Calculated properties

Compound	Symmetry	Method	Maximum polar-mode LO frequency ω$_{LO}$ [cm^-1]
manganese thiochromite	C2/m	r²SCAN and PBEsol+U	379
barium copper iron fluoride (BaCuFeF$_7$)	Cc	r²SCAN+U and HSE06	605
nickel tantalum oxide (NiTaO$_4$)	I4$_1$md	r²SCAN+U and HSE06	773
strontium iron oxide (Sr$_3$Fe$_2$O$_5$)	Immm	r²SCAN+U and HSE06	651
Ba3MgTa2O9	P-3m1	DFT-r2SCAN	813
Ag$_2$CdGeS$_4$	I$\bar{4}$2m	DFT-r2SCAN	392
barium hexathiohypodiphosphate	P2$_1$/c	r²SCAN and r²SCAN+rVV10	623
silver indium tin selenide (AgInSnSe$_4$)	I$\bar{4}$	r²SCAN and r²SCAN+rVV10	249
kesterite Ag$_2$ZnSnTe$_4$	-	r²SCAN and r²SCAN+rVV10	190
CuGaSiSe$_4$	I$\bar{4}$	DFT-r2SCAN	428
Sr3BCNCl2	Pnma	DFT-r2SCAN	1593
monoclinic strontium metaniobate	-	DFT-r2SCAN	876